Calculated properties

## Mo(110), with half a layer of O in threefold hollows (2×1), Co atom (in C12H10Co2O6; bonded to 6 C and Co) of reacted dicobalt hexacarbonyl tert-butylacetylene (rearranged), coverage 0.55 per nm²
PBEsol ΔSCF on r²SCAN+rVV10 geometries results
remark: not checked against measurements; other products may be lower; less sure for a transition metal in a compound
core-level Co 2p3/2 binding-energy shift (relative to Co bonded to 5 C and Co in gaseous CCTBA, after adding the adsorbate-free surface's work function): -1.17 eV

## alpha-quartz SiO₂ (P3₂21, no. 154), gallium–sulfur complex (Ga_Si–S_O), charge +2, spin 1/2, about C1 symmetry, nucleus: O with 2 Si at 1.62 Å, 2.86 Å from the atom with the most spin
PBEsol on HSE06 geometries results
¹⁷O A_iso: -12.8 MHz
anisotropic part b of the ¹⁷O hyperfine interaction (A∥ = a_iso + 2b): -5.21 MHz
oxygen-17 quadrupole coupling constant (QCC): -5.03 MHz
Voronoi atomic spin population ρ: 0.037 electrons

## amorphous gallium zinc oxide with an atomic Ga:Zn ratio of 5:1, Ga atom (bonded to 6 O; 3.50 Å from the defect) at an O vacancy holding one H (charge +1; as H on metal; the missing O was bonded to 3 Ga; nearest metals Ga at 1.7 Å, Ga at 2.3 Å, Ga at 2.5 Å, Ga at 2.9 Å and Ga at 3.3 Å)
DFT-r2SCAN results
remark: not checked against measurements; a learned potential made the glass; without the cell's charged background, about 0.2 eV higher per unit of positive charge; with the core hole its sign may differ
Ga 1s BE shift (initial state only) vs. mean Ga BE of the defect-free film: -0.54 eV
Ga 1s binding energy shift without final-state effects, relative to the same atom in the absence of the defect: 0.06 eV

## hexagonal NbB₂ (P6/mmm, no. 191), one F atom captured by the B monovacancy, fluorine with 1 B in its first coordination shell
RPBE on rescaled r²SCAN geometries results
remark: not checked against measurements; the real crystal is probably full of vacancies, unlike this ideal one
interstitial F–vacancy binding energy without zero-point correction (positive = attractive): 2.21 eV
zero-point-corrected vacancy binding energy E_bind of interstitial F (ZPE from r2SCAN, positive when binding is favorable): 2.22 eV

## hexagonal Ti₂AlN (P6₃/mmc, no. 194), interstitial carbon (Cᵢ), C_N plus the kicked-out N atom, p_CH₄ = p_H₂ = 1 bar, competing compounds not considered
RPBE on rescaled r²SCAN geometries results
remark: not checked against measurements; the lowest interstitial has a host atom off its site, which may take a high barrier to reach; in the undisturbed crystal it would dissolve less, bind to vacancies more strongly and perhaps move faster; beyond the dilute limit, so only a formal value
base-10 logarithm of the solid solubility of carbon at 800 °C in atoms per matrix atom: -1.6

## cubic Rh (Fm3̄m, no. 225), [11̄0] step on the (110) surface, no reconstruction, monolayer-high
DFT-PBEsol results
remark: the same calculation in r2SCAN+rVV10 missed its lab check; not converged with the slab's thickness or the k-mesh
step formation energy β per unit length extrapolated to infinite terrace width from 5.7–13.2 Å wide terraces: -0.7 meV/Å

## amorphous phase of In-Ga-Zn-O with 1:4:1 cation stoichiometry, O atom (neighbours Ga at 1.87 Å (which has 4 O), Ga at 1.92 Å (4 O), Ga at 1.93 Å (3 O); 2.7 Å from the defect) at an O vacancy holding one H (charge 0; as H on metal; the missing O was bonded to 1 In and 2 Ga; nearest metals Ga at 1.7 Å, In at 2.2 Å, Ga at 2.9 Å, Ga at 3.2 Å and Ga at 3.6 Å)
LAK on r²SCAN geometries results
remark: not checked against measurements; a learned potential made the glass; it may ionize in a larger cell; this form is never the stable one in HSE06
oxygen-17 isotropic hyperfine coupling (HFC): -149 MHz
¹⁷O hyperfine tensor eigenvalue closest to zero: -134 MHz
¹⁷O hyperfine coupling A_yy (intermediate-magnitude principal value): -135 MHz
largest-magnitude principal value of the ¹⁷O hyperfine tensor: -176 MHz

## amorphous indium zinc oxide with an atomic In:Zn ratio of 1:1, O atom (bonded to 2 In and 1 Zn at 1.92 to 2.13 Å), quenched, defect-free, sample ID 7
DFT-r2SCAN results
remark: such values missed their lab check; a learned potential made the glass
C_Q(¹⁷O): 5.26 MHz
asymmetry parameter η of the electric field gradient tensor: 0.16

## C-type Y₂O₃, gallium–vacancy complex (Ga_Y–Vac_Y), in the most stable geometry along its diffusion pathway
DFT-HSE06 results
remark: a rival form or path lies close; not checked against measurements
lowest eigenvalue of the elastic dipole tensor in charge state -3, with the Fermi level at the VBM (positive for lattice expansion): -2.6 eV
P_2 (principal elastic dipole components ordered P_1 ≤ P_2 ≤ P_3, positive = expansive), q = -3, E_F = E_VBM: 7.0 eV
largest elastic dipole eigenvalue at charge -3, Fermi energy at the valence-band maximum (positive if the lattice expands): 17.8 eV

## the aqueous cleavage of the Si-Ge bond of SiH-Ge at a corner of a ten-atom cage cut from silicon and capped with H, as on a (111) face, with Si elsewhere (a cluster model of SiGe) by F⁻, 3 further explicit waters, etchant at 1 mol/L, associative path
ωB97M-V/SMD//B3LYP-D4 results
remark: this method missed its lab check
E_el(reactant complex) − E_el(separated reactants): -27.1 kJ mol⁻¹
electronic energy of the first transition state (Si-F bond formation) relative to the separated reactants: -15.2 kJ mol⁻¹
electronic energy of formation of the first intermediate (adduct) from the isolated reactants: -26.1 kJ mol⁻¹
electronic energy change from the isolated reactants to the second intermediate (bond cleaved, center bearing a new group): 3.6 kJ mol⁻¹
relative electronic energy of intermediate 3 (bond cleaved, new group bound to the central atom) vs. separated reactants: 6.6 kJ mol⁻¹
ΔE_elec(separated reactants → TS4, H transfer): 39.1 kJ mol⁻¹

## ZnEt2 adsorbed on bare amorphous Al2O3, non-dissociative adsorption, θ = 0.90 nm⁻²
r²SCAN+rVV10 results
remark: one small patch, and a learned potential made the glass; at best metastable, as a reacted form is lower in r2SCAN+rVV10; a bond of the surface opens
total Bader charge summed over the adsorbate atoms, net of nuclear charge: -0.05 e
adsorption-induced change in vacuum level, ΔE_vac: -0.38 eV

## amorphous In-Ga-Zn oxide (In:Ga:Zn = 4:1:1), In atom (bonded to 5 O; to 6 O without the defect; 2.84 Å from the defect) at an O vacancy (charge +2; the missing O was bonded to 3 In; nearest metals In at 2.3 Å, In at 2.4 Å, In at 2.8 Å, In at 3.6 Å and In at 3.6 Å)
LAK on r²SCAN geometries results
remark: such values missed their lab check, which had only other elements; a learned potential made the glass; includes a lasting rearrangement of the glass
C_Q(¹¹⁵In): -292 MHz

## SiO₂/4H-SiC(112̄0), C atom (bonded to 4 Si at 1.85 to 1.94 Å; 3.1 Å from the defect's centre; 3.8 Å into the 4H-SiC from the interface) at a C vacancy (charge +2; 6.9 Å into the 4H-SiC from the interface) in a stack
HSE06 ΔSCF results
remark: atoms' shifts narrowly missed their lab check; one small model of the interface
ΔE_B(C 1s) relative to the mean E_B inside the 4H-SiC without the defect: 1.05 eV

## clean In₀.₅Ga₀.₅As(110), surface In atom (bonded to 3 As, and to Cl of the adsorbate; 0.5 Å below the adsorbate-free surface's top heavy atom) beside intact adsorbed HfCl4, 0.69 nm⁻² coverage
r²SCAN on r²SCAN+rVV10 geometries results
remark: the alloy is an ordered stand-in
net Bader charge of the indium atom in the ground state: 0.82 e
final-state partial charge on In from Bader analysis, including the charge of the core hole: 0.92 e

## gaseous acetic acid (AcOH), O atom (bonded to H and C), free molecule
all-electron r²SCAN ΔSCF on r²SCAN+rVV10 geometries results
O 1s chemical shift referenced to the oxygen atom bonded to 2 H in the free H₂O molecule: 0.26 eV

## ZB GaAs, beryllium–vacancy complex (Be_Ga–Vac_As), charge +2, C3v symmetry, local vibrational mode: the 2nd highest of 2
RPBE at r²SCAN's lattice results
harmonic vibrational frequency (64-site supercell, single k-point): 295 cm-1

## amorphous Al3O3N, reaction Al-O + NH3 → Al-NH2 + H-O of one molecule with one Al-O bond, at one 1.77 Å bond picked as typical, with the attacked Al bonded to 3 O and 1 N, and the leaving O to 3 Al at angles of 112° and 114° to the bond
rev-vdW-DF2 on r²SCAN+rVV10 geometries results
remark: not checked against measurements; a learned potential made the glass; other bonds change too; the search is unsure in glasses with a metal
energy of the unreacted molecule adjacent to the bond vs. the isolated molecule and guest-free glass: 0.94 eV

## wurtzite GaN, silicon–vacancy complex (Si_Ga–Vac_Ga), total magnetization (μB): 1 for q = -1, 0 for q = -2
DFT-HSE06 results
(1-/2-) thermodynamic transition level above the valence band edge: 1.87 eV
(1-/2-) thermodynamic transition level below the conduction band edge: 1.34 eV

## Ta(CH₃O)₄* + NH₂* formation from Ta(CH₃O)₄(NH₂)* on the (101̄1) plane of ε-TaN with a terminating N layer
optB88-vdW//rev-vdW-DF2 results
remark: this method puts whole depositions too far uphill; a bond is so stretched that an adsorbate may be little more than its pieces
ΔE_rxn (species adsorbed separately): -1.37 eV

## gas-phase protolysis Ti(N(CH3)2)3Cp + HI → Ti(N(CH3)2)3I + CpH
PW6B95-D3(BJ)//ωB97X-D3(BJ) results
remark: the same calculation in ωB97M-V missed its lab check on transition metals' reaction enthalpies
molar reaction enthalpy Δ_rH at T = 298 K: -44.0 kJ mol⁻¹

## entrance-channel complex of the gas-phase RuH₂(PF₃)₄ + Cl → RuH(PF₃)₄ + HCl abstraction, doublet state
r²SCAN-D4//ωB97X-D3(BJ) results
remark: not checked against measurements
ΔH(298 K) relative to separated reactants: -68.9 kJ mol⁻¹

## gaseous SnCl4(thf), name: tetrachloro(tetrahydrofuran)tin
binary-encounter-Bethe (BEB) theory on G0W0 levels//ωB97X-D3(BJ) results
remark: not checked against measurements
total electron impact ionisation cross-section at 12 eV: 0.302 Å²
total electron impact ionisation cross-section at 15 eV: 3.75 Å²
total electron impact ionisation cross-section at 20 eV: 10.5 Å²
total electron impact ionisation cross-section at 30 eV: 20.2 Å²
total electron impact ionisation cross-section at 50 eV: 27.8 Å²
total electron impact ionisation cross-section at 70 eV: 29.2 Å²

## gaseous As(NH2)(OtBu)2, name: aminobis(tert-butoxy)arsine
binary-encounter-Bethe (BEB) theory on Hartree-Fock orbitals with an ωB97M-V threshold results
remark: this method missed its lab check
maximum total EI cross section: 29.2 Å²

## clean AlN(0001̄)-(2×2) with Al adatoms, reaction C3H8(g) → CH(CH3)2* + H* (dissociative adsorption; CH(CH3)2 goes to the Al adatom and H to the N rest atom) at an adatom and the nearest rest atom (bare Al and bare N), A = 1.00 nm² per surface cell
r²SCAN+rVV10 results
remark: this method missed its lab check on barriers
activation energy from the adsorbed state: 1.14 eV
TS energy vs. separated reactants: 0.46 eV
reverse barrier: 2.76 eV